Calculated properties

3C-silicon carbide, Cu dopant on a Si site, neutral, 3 unpaired electrons by r2SCAN => Cu-C bond length (4 nearest C atoms) 2.01 Å, Cu–C stretching force constant for the 4 nearest C neighbors 4.2 eV/Å²